adsorbed aluminum cluster of 4 atoms on the clean Ta-terminated θ-TaN(0001) surface, lowest-energy 3D or upright configuration
functional: PBEsol
closest Al···Al contact within the cluster: 2.54 Å
d_min(Ta_surf): 2.64 Å
overall charge state of the cluster from Bader charge analysis: 0.49 e
μ_spin(cluster), Hirshfeld: 0.0 Bohr magnetons
E_adh (vs. isolated cluster at its as-adsorbed geometry, positive if bound): 9.76 eV

low-density a-InGaZnO₄ (ρ = 4.75 g/cm³), In atom (bonded to 4 O and 1 H; to 5 O without the defect; 1.99 Å from the defect) at an O vacancy holding one H (charge +1; as H on metal; the missing O was bonded to 2 In and 1 Ga; nearest metals Ga at 1.9 Å, In at 2.1 Å, In at 2.5 Å, Ga at 3.3 Å and In at 3.7 Å)
functional: r2SCAN
remark: not checked against measurements; a learned potential made the glass; without the cell's charged background, about 0.2 eV higher per unit of positive charge; with the core hole its sign may differ
In 1s XPS binding energy shift (initial-state approximation) referenced to the mean of all In sites in the defect-free film: 1.29 eV
defect-induced initial-state shift in the In 1s binding energy of the same atom: 0.79 eV

pair of neutral Ca and Ge atoms in vacuum, pair energy minus the sum of the isolated-atom energies, lowest state found
functional: scalar-relativistic CCSD(T)
remark: not checked against measurements
interatomic potential at 0.5 Å: 1181.7 eV
interatomic potential at 0.6 Å: 640.8 eV
interatomic potential at 0.7 Å: 381.5 eV
interatomic potential at 0.8 Å: 244.2 eV
interatomic potential at 0.9 Å: 162.2 eV
interatomic potential at 1 Å: 107.7 eV

gas-phase reaction SbCl2(NHtBu) → SbCl2 + NHtBu
functional: PBE0-D3(BJ)
reactant Sb-N distance to the leaving group: 1.987 Å
total Wiberg-Mayer bond index to the leaving ligand: 0.95
relaxed force constant of the bond that breaks: 303 N/m
Bader charge of the leaving ligand in the reactant: -0.45 e
electronic bond dissociation energy without fragment relaxation: 274 kJ/mol